With optB88-vdW//rev-vdW-DF2, we obtain for the reaction Ru(CH2CHCH2)2(cod)* → Ru(cyclo[CCH2CH2CHCHCH2CH2CH])(CH2CHCH2)2* + H* on Ru(0001) precovered with 7.5 NH per nm² (1.59 nm² cell, cod: 1,5-cyclooctadiene) (remark: the same calculation in rev-vdW-DF2 missed its lab check on clean surfaces' barriers; the layer has a lower arrangement that the search missed; it binds differently on the clean surface) a coverage-induced shift of the transition-state energy from its clean-surface value, both relative to the gas phase of 1.02 eV. With r2SCAN+rVV10//rev-vdW-DF2, we obtain for the reaction O2* → 2 O* on Rh(211) precovered with 1.7 (MeCp) per nm² (1.78 nm² cell) (remark: the same calculation in rev-vdW-DF2 missed its lab check on clean surfaces' barriers; the layer has a lower arrangement that the search missed; counts from the reactant's rearranged layer; the top may be too high, as its layer is in a higher form than the reactant's; the slab's lower magnetic state isn't used; the clean surface's value is doubtful; the clean surface's cell may differ in width) a coverage-induced shift of the transition-state energy from its clean-surface value, both relative to the gas phase of -0.23 eV. Calculations on the dissociation step Al(CH3)3(ad) → Al(CH3)2(ad) + CH3(ad) on Mo(321) precovered with 7.2 × 10¹⁴ CH3/cm² (cell cross-section 1.11 nm^2) with rev-vdW-DF2 (remark: this method missed its lab check on clean surfaces' barriers; the saddle has no imaginary mode on a rigid slab; the layer rearranges into a higher form than its reference, and a lower one may exist; the search may have missed a lower arrangement of the layer; it binds differently on the clean surface; the clean surface's value is doubtful) yield a coverage-induced shift of the transition-state energy from its clean-surface value, both relative to the gas phase of 2.63 eV. Calculations on the reaction H2O2* → OOH* + H* on Ir(111) precovered with 2.5 Me-amd per nm² (1.61 nm² cell, Me-amd: N,N'-dimethylacetamidinate) with optB88-vdW//rev-vdW-DF2 (remark: the same calculation in rev-vdW-DF2 missed its lab check on clean surfaces' barriers; it binds differently on the clean surface; the clean surface's cell may differ in width) yield a coverage-induced shift of the transition-state energy from its clean-surface value, both relative to the gas phase of -0.39 eV.